DFT results

Crystal & Symmetry & Theory & Remark & net spin moment [μB per atom] \\
\hline
PbTi₂O₆ & C2/m & r2SCAN & - & 0.0 \\
Zr4CoCu & P4/mcc & r2SCAN & the magnetic order is undecided & 0.0 \\
Pd₂AuBi & Fm3̄m & r2SCAN & - & 0.0 \\
CdIn₄P₄Se & R3m & r2SCAN & - & 0.0 \\
PdAg₂Sn₄ & C2/m & r²SCAN+rVV10 & - & 0.0 \\
Ba2BeP2 & Ibam & HSE06 & - & 0.0 \\
Ta2PtTe7 & C2/m & r²SCAN+D4 & - & 0.0 \\
Co₇ZnSi₁₆ & Fm3̄m & r2SCAN & - & 0.0 \\
FePd₂Pt₂ & C2/m & r2SCAN & - & 0.9 \\
Sr₂AgHg & Amm2 & r²SCAN+rVV10 & - & 0.0 \\
ordered HgTe₀.₈S₀.₂ & R3m & r²SCAN+rVV10 & - & 0.0 \\
YCoC & P4₂/mmc & r²SCAN+rVV10 & - & 0.0 \\